{"compound": "α-quartz SiO2", "space_group": "P3221", "system": "(0001) surface, 9.1 Å film", "method": "DFT (PBE)", "ionization potential [eV]": 8.10, "expt.": "SiO2 (amorphous): ionisation energy = 9.4 eV"}
{"compound": "(100)-oriented ordered Cd0.5Hg0.5S surface", "space_group": "Pca21", "system": "3.6 Å film", "method": "DFT (LDA)", "ionization potential [eV]": 5.77}
{"compound": "(100)-oriented Na2BiSbO4 surface", "space_group": "C2", "system": "5.9 Å film", "method": "DFT (PBE)", "ionization potential [eV]": 5.35}
{"compound": "(010)-oriented Al3P2As surface", "space_group": "Imm2", "system": "5.9 Å film", "method": "DFT (r2SCAN)", "ionization potential [eV]": 5.55}
{"compound": "In3PAs2", "space_group": "Imm2", "system": "(010) surface, 6.3 Å film", "method": "hybrid DFT (HSE06)", "ionization potential [eV]": 5.40}
{"compound": "Al3N2As", "system": "(100) surface slab, about 10 Å thick (on the ordered crystal's own axes), with Sb for the outermost As", "method": "HSEsol", "ionization potential [eV]": 5.64}
{"compound": "CdZnSSe", "space_group": "P3m1", "system": "(11-20) surface, 8.1 Å film", "method": "DFT (PBE)", "ionization potential [eV]": 5.96}
{"compound": "(100)-oriented LiMnAsO4 surface", "space_group": "I-4", "system": "12.4 Å film", "method": "DFT (PBE)", "ionization potential [eV]": 6.05}
{"compound": "(100)-oriented BPS4 surface", "space_group": "I-4", "system": "5.3 Å film", "method": "PBE0@PBE", "ionization potential [eV]": 6.82}
{"compound": "MgCdTe2", "space_group": "R3m", "system": "(11-20) surface, 7.0 Å film", "method": "r²SCAN+rVV10", "ionization potential [eV]": 5.76}
{"compound": "ordered W0.5Mo0.5Se1.5Te0.5", "space_group": "C2/m", "system": "2D sheet, 1 layer", "method": "vdW-DF2", "remark": "doubtful", "ionization potential [eV]": 5.61}
{"compound": "TlBiSeTe", "space_group": "R3m", "system": "(11-20) surface, 4.4 Å film", "method": "DFT (PBEsol)", "ionization potential [eV]": 4.78}
{"compound": "(100)-oriented NaBiSSe surface", "space_group": "Pmn21", "system": "4.2 Å film", "method": "DFT (PBEsol)", "ionization potential [eV]": 4.37}
{"compound": "1T-HfSe2", "space_group": "P-3m1", "system": "2D sheet, 3 layers", "method": "PBE0@PBE", "ionization potential [eV]": 6.25}
{"compound": "(101)-oriented tetragonal PtS surface", "system": "18.3 Å film", "method": "DFT (PBE)", "ionization potential [eV]": 5.44}
{"compound": "Ge2N2O", "system": "(110) surface slab, about 9 Å thick, with Sb for the outermost N", "method": "HSEsol", "ionization potential [eV]": 5.33}